Q: What does HISS give for a Si dangling bond (backed by two Si and one O) near the interface of SiO2 on Si(001) (model 3) (0.7 Å into the Si from interface 2, total charge 0, reaction: Si-H → bare Si + H in a nearby bond) (remark: one path at one site in one model; the same calculation in HSE06 missed its lab check)?
A: The forward barrier height is 3.25 eV, the reverse activation energy is 0.82 eV and the energy difference between final and initial states, E_f − Ei is 2.43 eV.

Task: estimate the r2SCAN meta-GGA result for a near-interface oxygen vacancy in the a-Al2O3/ZnO(11-20) stack (0.5 Å into the amorphous Al2O3 from interface 1, total charge +1, reaction: H in the O vacancy → the vacancy + H on a nearby anion) (remark: one path at one site in one model; not checked against measurements).
Answer: forward barrier height 2.66 eV, reverse activation energy 0.62 eV and energy difference between final and initial states, E_f − Ei 2.04 eV

Task: estimate the HISS result for a-HfO2/a-Al2O3 interface with a nearby oxygen vacancy (1.9 Å into the amorphous HfO2 from interface 1, total charge +2, reaction: H in the O vacancy + H on a nearby anion → the vacancy + H2) (remark: one path at one site in one model; the reactants have a lower arrangement; not checked against measurements).
Answer: forward barrier height 0.84 eV and energy difference between final and initial states, E_f − Ei -1.91 eV

Task: estimate the HISS result for •Si≡(Ge,O,Si) dangling bond near the interface of the HfO2/SiO2/Si0.5Ge0.5(001) stack with the Si0.5Ge0.5 strained to Si (0.7 Å into the Si0.5Ge0.5 from interface 1, the upper (001) face of Si0.5Ge0.5 against SiO2, total charge 0, reaction: Si• + H2O → Si-OH + H) (remark: one path at one site in one model; the molecule starts bonded to another atom; the released atom ends up bonded, not free; not checked against measurements).
Answer: forward barrier height 2.25 eV